Calculated properties

| Compound | System | Method | Remark | Migration barrier in the easiest direction minus the bulk's [eV] |
|---|---|---|---|---|
| diffusion of the Al interstitial or interstitialcy along the Σ5 (210)[001] symmetric tilt grain boundary in diamond-cubic Si | charge +1 | r²SCAN | not checked against measurements; no finite-size charge correction; not relaxed in its magnetic state | -0.60 |